First-principles data

| formula | symmetry | system | experiment | method | remark | result |
|---|---|---|---|---|---|---|
| ZrTiNi2Ge4 | P4mm | - | - | MS0 | - | volume 15 Å³/atom |
| Ag2LaSrAs2 | P-3m1 | - | - | HSE06 | - | volume 25 Å³/atom |
| SnCs2BrCl3I2 | Fmm2 | +1% (100) biaxial strain | - | SevenNet-0 (machine-learned potential) | - | volume 41 Å³/atom |
| GeV2C2Sn | P3m1 | at the lattice parameters of GeSi2C2Sn | - | LDA | - | density of states within about 0.2 eV of the Fermi level 0.761 states/eV per atom |
| SnIn | Fddd | - | SnIn (phase not stated): band gap 0 eV (a metal, no gap) | PBEsol | - | theoretical band gap 0.0 eV |
| Si2AsN3 | P21 | - | - | r²SCAN | - | theoretical band gap 2.3 eV |
| ZrSe2 | P63mc | - | - | SCAN+rVV10 | - | volume 26 Å³/atom |
| Al5NP4 | Imm2 | - | - | LDA | doubtful: it includes the strain energy of another functional's geometry | formation energy -0.7 eV/atom |